Calculations on MnPt2Cu6 (C2/m) with DFT-PBEsol (remark: not the ground state) yield a density of states within about 0.2 eV of the Fermi level of 0.376 states/eV per atom, a spin polarisation near the Fermi level of -4.75 % and a largest spin moment on one atom of 3.471 μB.
Calculations on a neutral Se interstitial in Hg3Zn5S5Se3 (P3m1) (48-atom cell) with rev-vdW-DF2+U yield a calculated gap between filled and empty levels of 0.105 eV.
With sX-LDA, we obtain for the (11-20) surface of CsAcSSe (R3m) (4.5 Å film) an electron affinity of 2.41 eV.
Calculations on neutral Ni(P) (5-fold site) in Ca₂Ni₃P₄ (P4̄m2, tetragonal) (simulation box of 36 atoms) with DFT-r2SCAN yield a density of states within about 0.4 eV of the Fermi level of 0.526 states/eV per atom.
Calculations on B₄CrFeNb₄ (P4/m, tetragonal) with DFT-r2SCAN yield a density of states within about 0.4 eV of the Fermi level of 0.327 states/eV per atom, a spin polarisation near the Fermi level of 2.12 %, a shear modulus (Hill average) of 185.4 GPa, a Young's modulus (Hill average) of 448.5 GPa, a highest zone-centre vibration of the computed cell of 711.5 cm⁻¹ and a largest spin moment on one atom of 2.353 μB.
Calculations on the (10-10) surface of Ru3PtGa4 (R-3m) (6.1 Å film) with DFT-r2SCAN yield a mean distance to the nearest neighbour of 2.532 Å, a distance between the film's outermost nuclei of 4.949 Å and a shortest distance between two atoms of 2.446 Å.
With WC, we obtain for B1 SSc a density of states within about 0.4 eV of the Fermi level of 0.541 states/eV per atom.
Calculations on Mg₂SrZn₉ (C2/m, monoclinic) with vdW-DF2 yield a density of states within about 0.4 eV of the Fermi level of 0.290 states/eV per atom.
With rev-vdW-DF2, we obtain for CuLuSi (P6₃/mmc, hexagonal) a density of states within about 0.4 eV of the Fermi level of 0.386 states/eV per atom.
With DFT-PBEsol, we obtain for Hg(Ga) in Fe₅Ga₂Si (I4/mmm, tetragonal) (12.5% Hg-doped) a lattice constant a of 3.941 Å, a lattice constant c of 11.48 Å, a mean distance from the doped site to its 14 nearest neighbours of 2.688 Å and a change in volume per atom of 2.054 %.
With DFT-PBEsol, we obtain for the (10-10) surface of V3Cr3Ge2 (R32) (7.5 Å film) a calculated band gap of 0.00 eV.
Calculations on AlMn₃Nb₂ (P6₃/mmc, hexagonal) with DFT-HSE06 yield a density of states within about 0.4 eV of the Fermi level of 0.574 states/eV per atom, a spin polarisation near the Fermi level of 6.78 % and a largest spin moment on one atom of 3.916 μB.
Calculations on Hg₃Rb₂S₈Sn₂ (P1̄, triclinic) with DFT-r2SCAN yield a formation energy of -0.66 eV/atom.
Calculations on a (001)-oriented surface of orthorhombic CaO₃Zr (Pnma, orthorhombic) (11.1 Å thick) with DFT (LDA) (remark: doubtful: it includes the strain energy of another functional's geometry) yield a surface energy of 1.44 J/m2.
With DFT-PBEsol, we obtain for AgFPbSe (P4/nmm, tetragonal) a volume of 19.6 Å³/atom.
With r2SCAN+SOC, we obtain for a (101)-oriented surface of RhSn₂ (I4/mcm, tetragonal) (6.4 Å thick) a surface energy of 0.85 J/m2.
With DFT-PBEsol, we obtain for AlY₈ (I4/mmm, tetragonal) a density of states within about 0.2 eV of the Fermi level of 1.626 states/eV per atom.
With SevenNet-0 (machine-learned potential), we obtain for P(N) in C₄NTi₅ (R3̄m, rhombohedral) (1 out of 4) a substitution energy of 2.46 eV.
Calculations on a (001)-oriented surface of AgBaSn (P2₁3, cubic) (14.5 Å thick) with HISS (remark: doubtful: it includes the strain energy of another functional's geometry) yield a surface energy of 0.54 J/m2.
With DFT-HSE06, we obtain for Al substituting for Fe in Ba3Fe2SnO9 (P4/mmm) (1 in 4) a density of states within about 0.4 eV of the Fermi level of 0.033 states/eV per atom, a spin polarisation near the Fermi level of 26.68 %, a net spin moment of the cell of 11 μB and a largest spin moment on one atom of 3.926 μB.
With HISS, we obtain for Al₈Hf₃Sc (P3m1, trigonal) a density of states within about 0.4 eV of the Fermi level of 0.302 states/eV per atom.
With evGW0@r2SCAN, we obtain for AsIn₃P₂ (C2, monoclinic) a calculated band gap of 1.02 eV.
Calculations on CoPt₃ (I4/mmm, tetragonal) with r2SCAN-L yield a density of states within about 0.2 eV of the Fermi level of 1.211 states/eV per atom, a mean Fermi velocity of 2.941 10⁵ m/s, a spin polarisation near the Fermi level of -24.18 % and a largest spin moment on one atom of 2.012 μB. As measured, CoPt3 (Cu3Au type, Pm-3m) has an ordered moment of 1.64 μB (for Co, atomically ordered).
With PBEsol+DMFT, we obtain for neutral S(Ta) (site 1 of 2) in MoS₈Ta₂V (Pmm2, orthorhombic) (simulation box of 24 atoms) a largest lasting moment of a d shell in the paramagnet of 0.831 μB and a largest instantaneous moment of a d shell of 1.927 μB.